DFT results

We ran r²SCAN with HSE06's shift on amorphous hafnium silicon zirconium oxide (Si/(Hf+Si+Zr) = 0.08, Zr/(Hf+Si+Zr) = 0.07) (remark: a learned potential made the glass) and found that its calculated Tauc gap is 5.46 eV and its refractive index at 633 nm is 2.052.